At the r²SCAN level, YbP (Fm-3m) shows a density of 7.69 g/cm³. Experimentally, it has a density of 7720 kg/m³ (NaCl structure, single crystal, X-ray lattice constants). At the r²SCAN level, rhombohedral RbAsF6 (rubidium hexafluoroarsenate) (R-3, #148) shows a distance to the next valence band of 0.00 eV. According to r²SCAN, VWCr (I4mm) has a volume of 13 Å³ per atom. According to r²SCAN, FeRuRhGa (F-43m) has a permittivity at 633 nm (ε1) of 10 and a permittivity at 633 nm (ε2) of 33. According to r²SCAN+rVV10, monoclinic LiTlZnCl4 (P2_1/m, #11) has a volume of 24 Å³ per atom. According to r²SCAN, LiAgPdF6 (P-31c) has a mean Bader basin volume (Li) of 3.0 Å³, a mean Bader basin volume (Ag) of 18.2 Å³, a mean Bader basin volume (Pd) of 10.7 Å³ and a mean Bader basin volume (F) of 14.2 Å³. At the r²SCAN+rVV10 level, rhombohedral ordered Zr0.25Ti0.75Se2 (R-3m, #166) shows a computed band gap of 0.0 eV. According to r²SCAN, rhombohedral Cu3Ir3S8 (R-3m, #166) has a states at the Fermi level of 0.62 per eV per atom. According to r²SCAN+rVV10, SrCuBiAs (P4/nmm) has a states at the Fermi level per eV per atom of its element (Sr 4d) of 0.30, a states at the Fermi level per eV per atom of its element (Cu 3d) of 0.29, a states at the Fermi level per eV per atom of its element (Bi 6s) of 0.040, a states at the Fermi level per eV per atom of its element (Bi 6p) of 0.50, a states at the Fermi level per eV per atom of its element (As 4s) of 0.019 and a states at the Fermi level per eV per atom of its element (As 4p) of 0.76. At the r²SCAN level, hexagonal UGa2 (P6/mmm, #191) shows an electrons per atom (filled shells, U 6d) of 2.6, a band centre from the Fermi level (filled shells, U 6d) of -2.31 eV, an electrons per atom (filled shells, U 5f) of 2.9, a band centre from the Fermi level (filled shells, U 5f) of -0.64 eV, an electrons per atom (filled shells, Ga 4s) of 0.9 and a band centre from the Fermi level (filled shells, Ga 4s) of -7.06 eV. According to r²SCAN, Zr3Ir2PdZnIn2 (Amm2) has a formation energy of -0.8 eV per atom. At the HSE level, Cs4PdP2Se8 (P21/c) shows a computed least direct gap of 2.38 eV and a computed band gap with spin-orbit coupling of 2.32 eV. According to HSE, tetragonal K2CaYbSb2 (P-4m2, #115) has a computed least direct gap of 1.90 eV, a computed band gap with spin-orbit coupling of 1.29 eV and a computed least direct gap with spin-orbit coupling of 1.29 eV. At the HSE level, PdSe2Br2 (C2/m) shows a computed band gap of 0.4 eV. According to r²SCAN, rhombohedral LaPtCu2 (R3m, #160) has a permittivity at 633 nm (ε1) of -6.4 and a permittivity at 633 nm (ε2) of 19. According to r²SCAN, trigonal CsSc(SO4)2 (P-3m1, #164) has an electrons per atom (filled shells, Cs 5p) of 6.0, a band centre from the valence band top (filled shells, Cs 5p) of -5.31 eV, an electrons per atom (filled shells, Sc 3d) of 1.2, a band centre from the valence band top (filled shells, Sc 3d) of -4.07 eV, an electrons per atom (filled shells, S 3p) of 1.2 and a band centre from the valence band top (filled shells, S 3p) of -6.04 eV. According to r²SCAN, monoclinic ordered In0.5Ga0.5F2 (C2/m, #12) has a nearest neighbours (Ga–F) of 1.85 Å and a nearest neighbours (In–F) of 2.62 Å. According to r²SCAN, tetragonal Zr4PdSn (P4/mcc, #124) has a field gradient Vzz (Zr) of 4.84 ×10²¹ V/m², a field gradient's asymmetry (Zr) of 0.18, a quadrupole coupling size (Zr) of 20.6 MHz, a highest NQR line (Zr) of 6.14 MHz, a field gradient Vzz (Pd) of -0.97 ×10²¹ V/m² and a field gradient's asymmetry (Pd) of 0.00. According to r²SCAN+U, MgMnSc2O6 (R-3) has a magnetisation of 0.33 T. According to r²SCAN+U+rVV10, LiTl2MoCl6 (R-3m) has a distance to the next valence band of its spin of 0.00 eV. At the r²SCAN+rVV10 level, orthorhombic LiTlUTe3 (Cmcm, #63) shows a mean Bader charge (Li) of 0.86 e, a mean Bader charge (Tl) of 0.54 e, a mean Bader charge (U) of 1.77 e and a mean Bader charge (Te) of -1.06 e. At the r²SCAN level, trigonal Ba2YCu2F11 (P3_2, #145) shows a magnetic moment of 0.0 μB per atom. According to r²SCAN, KPuP2S7 (P21/c) has a hole mass (along c) of 26 m_e. According to r²SCAN, skutterudite BaRu4Sb12 has a shear modulus of 57.0 GPa, a Young's modulus of 144 GPa, a Poisson ratio of 0.26, a density of 8.07 g/cm³, a hydrostatic bulk modulus of 99.9 GPa and a universal anisotropy index of 0.25.